First-principles data

r2SCAN + Landauer transport gives the O-decorated Σ9 (114)[1-10] symmetric tilt grain boundary in bcc W (solute in interstitial positions, 4.69 per nm² of boundary area) (remark: this method missed its lab check on pure metals' clean boundaries; the solute changed the boundary's structure; the functionals differ widely on the added resistance; may not be converged) an impurity-induced excess boundary resistance (resistance × area) of 0.19 fΩ m², a resistance–area product (RA) of 1.51 fΩ m², a mean electron reflectance of 56.8 % and an areal Landauer conductance of 0.3757 ×10¹⁵ S/m².
r2SCAN + Landauer transport gives Co impurity at the fcc Rh Σ9 (114)[1-10] symmetric tilt GB (occupying Rh lattice sites, 3.26 solutes per nm²) (remark: this method missed its lab check on pure metals' clean boundaries; the functionals differ widely on the added resistance; what a magnetic solute adds depends strongly on the functional; may not be converged) an impurity-induced excess boundary resistance (resistance × area) of 0.064 fΩ m², a resistance–area product (RA) of 0.473 fΩ m², a mean electron reflectance of 52.8 % and an areal Landauer conductance of 1.116 ×10¹⁵ S/m².
PBEsol + Landauer transport predicts that Zn at the Σ7(321)[-111] symmetric tilt GB in fcc Ir (occupying Ir lattice sites, 3.62 solutes per nm²) (remark: the same calculation in r2SCAN missed its lab check on pure metals' clean boundaries; may not be converged) has an impurity-induced excess boundary resistance (resistance × area) of 0.045 fΩ m², a resistance–area product (RA) of 0.768 fΩ m², a mean electron reflectance of 60.8 % and an areal Landauer conductance of 0.7908 ×10¹⁵ S/m².